Simulation summary

## Ag2CrO2 [P-3m1], neutral Ag-on-Cr antisite, 35-atom cell
r²SCAN+rVV10 results
D(E) averaged from about 0.4 eV below to about 0.4 eV above EF: 0.268 states/eV per atom
spin polarisation in the vicinity of the Fermi level: 78.88 %
total magnetic moment per cell: 14.26 μ_B
largest single-site spin moment (m_max): 2.320 μ_B

## Y₂IrPt₃Al₄ [P4̄m2], Sn at the Al position (site 1 of 3), 1 in 16
HSE12 results
D(E) averaged from about 0.4 eV below to about 0.4 eV above EF: 0.403 states/eV per atom

## YbCu4Cd [F-43m]
v2-sregTM results
remark: doubtful
D(E) averaged from about 0.4 eV below to about 0.4 eV above EF: 0.490 states/eV per atom

## RuNiGe4 [I4/mcm]
r2SCAN meta-GGA results
D(E) averaged from about 0.4 eV below to about 0.4 eV above EF: 0.391 states/eV per atom

## Cu₂Al₃ [P3̄m1], Nb at the Cu position, 1 in 18
HISS results
D(E) averaged from about 0.4 eV below to about 0.4 eV above EF: 0.211 states/eV per atom

## α-Ti₃C₂Si, Li at the Ti position (6-fold site), 16.7% Li
r²SCAN-L results
D(E) averaged from about 0.4 eV below to about 0.4 eV above EF: 0.338 states/eV per atom

## ScCuB [Cmcm]
r2SCAN meta-GGA results
D(E) averaged from about 0.4 eV below to about 0.4 eV above EF: 0.345 states/eV per atom

## infinite-layer SrCuO₂, Zn at the Cu position, 1 in 8
GGA-PBEsol results
D(E) averaged from about 0.4 eV below to about 0.4 eV above EF: 0.160 states/eV per atom

## L12 TiPd3 [Pm-3m]
optB88-vdW results
D(E) averaged from about 0.4 eV below to about 0.4 eV above EF: 0.890 states/eV per atom

## TiMoAl₄ [I4̄m2], W at the Mo position, 1 in 4
OFR2 results
D(E) averaged from about 0.4 eV below to about 0.4 eV above EF: 0.607 states/eV per atom

## Y₆GeTe₃Se₂ [C2/m]
BEEF-vdW results
D(E) averaged from about 0.4 eV below to about 0.4 eV above EF: 0.424 states/eV per atom

## TiMo₅PtAl [Pmm2]
SOGGA results
D(E) averaged from about 0.4 eV below to about 0.4 eV above EF: 0.955 states/eV per atom

## Rh₃Ga₄ [R3̄m]
DFT-LDA results
D(E) averaged from about 0.4 eV below to about 0.4 eV above EF: 0.451 states/eV per atom

## La₂Ir₅B₄ [Fmmm], neutral Ir monovacancy (site 1 of 3), 33-atom cell
vdW-DF3-opt2 results
D(E) averaged from about 0.4 eV below to about 0.4 eV above EF: 0.278 states/eV per atom

## BaPtZn [P6₃/mmc], Cd at the Zn position, 1 in 12
GGA-PBEsol results
D(E) averaged from about 0.4 eV below to about 0.4 eV above EF: 0.439 states/eV per atom

## Ti₃GeN₂ [P6₃/mmc]
HSE06 hybrid DFT results
D(E) averaged from about 0.4 eV below to about 0.4 eV above EF: 0.325 states/eV per atom

## TaVAl6 [P4/mmm], Ge substituting for Al (next to 8 Al and 4 V), 16.7% Ge
DFT-LDA results
D(E) averaged from about 0.4 eV below to about 0.4 eV above EF: 0.474 states/eV per atom

## CrAu₈ [I4/mmm], Pd at the Au position (next to 10 Au and 2 Cr), 1 in 24
r2SCAN meta-GGA results
D(E) averaged from about 0.4 eV below to about 0.4 eV above EF: 0.333 states/eV per atom
spin polarisation in the vicinity of the Fermi level: 10.05 %
largest single-site spin moment (m_max): 3.990 μ_B

## A15 Mo3Pt [Pm-3n], As substituting for Pt, 6.25% As
r2SCAN meta-GGA results
D(E) averaged from about 0.4 eV below to about 0.4 eV above EF: 0.942 states/eV per atom

## Pt₂Cu₄Al₉ [R3]
optB88-vdW results
D(E) averaged from about 0.4 eV below to about 0.4 eV above EF: 0.232 states/eV per atom

## La₂ScPd₄Si₃ [C222], As at the Si position (5-fold site), 1 in 9
HSE06 hybrid DFT results
D(E) averaged from about 0.4 eV below to about 0.4 eV above EF: 0.458 states/eV per atom

## CrPt₆Au [P4/mmm], neutral Cr monovacancy, 32-atom cell
r²SCAN+rVV10 results
D(E) averaged from about 0.4 eV below to about 0.4 eV above EF: 1.019 states/eV per atom
spin polarisation in the vicinity of the Fermi level: 18.98 %
largest single-site spin moment (m_max): 2.953 μ_B

## CaNi₃Si₂ [P6/mmm]
GGA-PBEsol results
D(E) averaged from about 0.4 eV below to about 0.4 eV above EF: 0.554 states/eV per atom

## TiSn3S4Te4 [C2/m], Cl substituting for S, 1 in 12
r2SCAN meta-GGA results
D(E) averaged from about 0.4 eV below to about 0.4 eV above EF: 0.361 states/eV per atom

## CaNbPd6 [P4/mmm], Mg substituting for Ca, 1 in 4
HSE06 hybrid DFT results
D(E) averaged from about 0.4 eV below to about 0.4 eV above EF: 0.220 states/eV per atom

## Ta₃Pd₇Au₂ [I4/mmm]
r2SCAN meta-GGA results
D(E) averaged from about 0.4 eV below to about 0.4 eV above EF: 0.458 states/eV per atom

## ScPtAu [I4mm], neutral Au monovacancy, 27-atom cell
r2SCAN meta-GGA results
D(E) averaged from about 0.4 eV below to about 0.4 eV above EF: 0.461 states/eV per atom

## MoAl₅ [P6₃22], In at the Al position (site 2 of 3), 1 in 30
DFT-LDA results
D(E) averaged from about 0.4 eV below to about 0.4 eV above EF: 0.196 states/eV per atom

## Au2SnBi2 [P-1]
GGA-PBEsol results
D(E) averaged from about 0.4 eV below to about 0.4 eV above EF: 0.425 states/eV per atom

## ZrIr₂In [P4/mmm]
HSE06 hybrid DFT results
D(E) averaged from about 0.4 eV below to about 0.4 eV above EF: 0.261 states/eV per atom

## Ti₆TlSnC₂ [Fm3̄m]
HSE06 hybrid DFT results
D(E) averaged from about 0.4 eV below to about 0.4 eV above EF: 0.553 states/eV per atom
arithmetic mean of the Voigt and Reuss shear moduli: 68.75 GPa
Young's modulus (Voigt–Reuss–Hill average): 181.4 GPa
frequency of the highest optical mode at Γ in the computed cell: 640.6 cm⁻¹
mixing energy relative to Ti₃SnC and Ti₃TlC in the Pm3̄m structure: -10.46 meV/atom
Voigt-Reuss-Hill Poisson ratio ν_VRH: 0.319

## Mn₃Si [R3̄m]
r2SCAN meta-GGA results
D(E) averaged from about 0.4 eV below to about 0.4 eV above EF: 0.797 states/eV per atom
spin polarisation in the vicinity of the Fermi level: -34.23 %
arithmetic mean of the Voigt and Reuss shear moduli: 83.59 GPa
Young's modulus (Voigt–Reuss–Hill average): 212.2 GPa
elastic stiffness c11: 317.1 GPa
elastic stiffness c12: 92.05 GPa